| crystal | symmetry | theory | result |
|---|---|---|---|
| rhombohedral Ir3NiB3 | No. 148 | r2SCAN meta-GGA | resistivity times mean free path along worst axis 29.6 ×10⁻¹⁶ Ω m² |
| hexagonal Sn2In3RhSc3 | No. 189 | r2SCAN meta-GGA | resistivity times mean free path along worst axis 28.9 ×10⁻¹⁶ Ω m² |
| tetragonal Al5PtCo4 | No. 123 | r2SCAN meta-GGA | resistivity times mean free path along worst axis 17.4 ×10⁻¹⁶ Ω m² |
| orthorhombic Al5Y3 | No. 62 | r2SCAN meta-GGA | resistivity times mean free path along worst axis 31.2 ×10⁻¹⁶ Ω m² |
| tetragonal Pt4MgCa2Si3 | No. 115 | r2SCAN meta-GGA | resistivity times mean free path along worst axis 29.3 ×10⁻¹⁶ Ω m² |
| BaCu6P2 | P4/mmm | r2SCAN meta-GGA | resistivity times mean free path along worst axis 24.6 ×10⁻¹⁶ Ω m² |
| Y2CoGa | Amm2 | r2SCAN meta-GGA | resistivity times mean free path along worst axis 29.6 ×10⁻¹⁶ Ω m²; spin polarisation of current 26 % |
| Nb2FeB2 | Immm | r2SCAN meta-GGA | resistivity times mean free path along worst axis 15.1 ×10⁻¹⁶ Ω m²; spin polarisation of current 20 % |
| rhombohedral Zn6IrRhBa2 | No. 166 | r2SCAN meta-GGA | resistivity times mean free path along worst axis 26.5 ×10⁻¹⁶ Ω m² |
| La2PdSn2 | C2/m | r2SCAN meta-GGA | resistivity times mean free path along worst axis 55.2 ×10⁻¹⁶ Ω m² |
| MgNiCu | Imma | r2SCAN meta-GGA | resistivity times mean free path along worst axis 10.8 ×10⁻¹⁶ Ω m² |
| monoclinic AgPd6Ba2Ge | No. 12 | r2SCAN meta-GGA | resistivity times mean free path along worst axis 34.8 ×10⁻¹⁶ Ω m² |